## amorphous Si58P16Ti15B11 oxide
r²SCAN+rVV10 results
remark: a learned potential made the glass; the cells have voids
electronic dielectric constant: 2.41
static relative permittivity: 4.84

## non-crystalline Si53N30H17 (at.%, density 2.178 g/cm³)
r²SCAN+rVV10 results
remark: a learned potential made the glass; this method failed its lab check; its conductivities tend to be low
Allen–Feldman (AF) thermal conductivity at T = 300 K: 0.701 W/(m·K)
thermal diffusivity a (T = 300 K): 0.415 mm²/s

## amorphous Sb30Ge26Se44
r²SCAN+rVV10 results
remark: a learned potential made the glass; this method failed its lab check; its conductivities tend to be low
Allen–Feldman (AF) thermal conductivity at T = 300 K: 0.165 W/(m·K)
thermal diffusivity a (T = 300 K): 0.120 mm²/s

## amorphous Hf80Si20 oxynitride with 48% N
r²SCAN+rVV10 results
remark: a learned potential made the glass
average Born effective charge of Hf: 4.86 e
average Born effective charge of N: -3.07 e
average Born effective charge of O: -2.59 e
average Born effective charge of Si: 3.49 e